Simulation summary

r2SCAN run on Ge, H_i, energetically preferred configuration in each charge state finished: lowest principal elastic dipole moment at charge +1 and EF = Ev (positive sign: defect expands the lattice) = 4.3 eV, middle principal elastic dipole moment at charge +1, Fermi level at VBM (sign convention: positive expands the crystal) = 4.3 eV, largest principal elastic dipole component, q = +1, Fermi level referenced to and set at the VBM (positive sign for lattice dilation) = 8.5 eV
ωB97M-V//ωB97X-D3(BJ) run on the gas-phase dissociation CHF2I⁺ → CHFI + F⁺ (remark: not checked against measurements) finished: reaction energy for dissociation at 0 K = 12.59 eV
r²SCAN ΔSCF on r²SCAN+rVV10 geometries run on amorphous SiO2 with 4.1 Si-CH3 groups/nm², Al atom (bonded to 3 Cl, and to O of the surface) of intact adsorbed AlCl3, adsorbate coverage of 0.69 per nm² (remark: not checked against measurements; one small patch, and a learned potential made the glass) finished: Al 2p3/2 XPS peak shift in binding energy, referenced to Al with 3 bonded Cl neighbours in AlCl3 vapour = -2.52 eV, Al 2p3/2 BE shift, initial-state part (reference: Al bonded to 3 Cl in gas-phase AlCl3) = -1.71 eV, final-state contribution to the Al 2p3/2 core-level shift relative to Al bonded to 3 Cl in gas-phase AlCl3 = -0.81 eV
LAK on r²SCAN geometries run on low-density amorphous structure of InGaZnO4 at 5.24 grams per cubic centimetre, O atom (bonded to 1 In and 2 Ga; to 2 In and 2 Ga without the defect; 3.88 Å from the defect) at interstitial H (charge -1; as a hydroxyl; nearest metals In at 2.5 Å, In at 2.7 Å, Zn at 2.8 Å, In at 2.8 Å and In at 3.1 Å) (remark: such values missed their lab check; a learned potential made the glass; metals trap two of the electrons, and in HSE06 such forms are almost never as stable as charge +1; includes a lasting rearrangement of the glass) finished: oxygen-17 quadrupolar coupling C_Q = 5.25 MHz
rev-vdW-DF2//r²SCAN+rVV10 run on bare W(110), reaction [S]* + Hf(NMe2)4 → NMe2* + [S]Hf(NMe2)3* (Hf(NMe2)4 = tetrakis(dimethylamido)hafnium) at a full inhibitor layer of benzenethiol (bound by PhSH → C6H5* + S* + ½ H2; 2.0 per nm²), 1.48 nm² cell (remark: not checked against measurements) finished: ΔE_rxn (separated reactants → adsorbed products) = -0.19 eV, overall reaction energy, separated reactants to separated products = 3.16 eV
HSE06 run on monoclinic HfO2 in P21/c, Mo on Hf's site, net spin 1 μB at charge +1 and 2 μB at charge 0 (remark: the host also self-traps holes; such barriers missed their lab check, and real ones can be far lower) finished: hole capture barrier from Marcus theory (initial charge state 0) = 0.63 eV
r²SCAN+rVV10 run on a 5-atom Cu cluster on 4H-SiC(0001), with one H on each top Si atom, lowest heaped or upright form finished: smallest Cu-Cu separation within the cluster = 2.31 Å, shortest interatomic distance to H in the surface = 1.57 Å, net Bader charge of the cluster = 0.21 e, net spin magnetisation of the cluster by Hirshfeld partitioning = 0.5 μB, adhesion energy from a single-point free-cluster reference at the supported geometry (positive if bound) = 1.90 eV
HSE06 on r²SCAN geometries run on GaSb in F-43m, slip by 1/6[11-2] on (111), in the glide set, beside an intrinsic fault, as in twinning (remark: not checked against measurements; the cell has little or no gap) finished: unstable SFE with respect to the perfect crystal, out-of-plane relaxation only = 1157 mJ/m², generalised planar fault energy at full slip, measured from the fault-free crystal, with relaxation restricted to the normal direction = 44.1 mJ/m²
PBEsol + Boltzmann transport with a constant mean free path run on Ba2N in No. 166, structure optimized with r2SCAN (remark: the same calculation in r2SCAN missed its lab check; without dispersion, so weakly bound layers or chains may lie too far apart; so anisotropic that a polycrystal's value can lie far from the mean) finished: nH(295 K) from the magnitude of the mean Hall coefficient = 0.871 ×10²² cm⁻³, Hall mobility at 295 K divided by the mean free path in nm = 2.15 cm²/(V s)
PBEsol run on Ru in No. 194, impurity-diffusion jump of one tantalum atom into a neighboring ruthenium vacancy, jump vector (1, 1, 0) in fractional coordinates, jump length 2.7 Å (remark: not checked against measurements) finished: migration energy Em = 1.64 eV
TASK on r²SCAN geometries run on Ce-doped β-Ga2O3 (C2/m, 4.17% of Ga sites substituted, 1.6×10²¹ cm⁻³), periodic supercell, dopant charge state q = 0, site next to 6 O, undoped r2SCAN cell parameters, site point group m, SOC not included (remark: not checked against measurements; dopant states pin the Fermi level, so the carrier count is an estimate) finished: band velocity relative to the undoped band's (corrected for the array's band folding, conduction band, at the level that 0.5 electrons per dopant would reach) = 0.99, spectral weight kept by the unfolded band (conduction band, at the level that 0.5 electrons per dopant would reach) = 89 %, share of the band on Ce (conduction band, at the level that 0.5 electrons per dopant would reach) = 2.7 %, share of the band on the replaced atom before doping (conduction band, at the level that 0.5 electrons per dopant would reach) = 2.2 %
r²SCAN+rVV10 run on pristine CoSi2(111) terminated by a complete Si–Co–Si triple layer, F atom (in C2F3O; bonded to C; one of 3 alike) of reacted CF3COOH (split into OH (on Co and Si) and C2F3O (on Co and Si)), adsorbate coverage of 0.91 per nm² (remark: other products may be lower) finished: bonded F–C distance = 1.34 Å, height above the topmost non-hydrogen atom of the adsorbate-free surface = 3.2 Å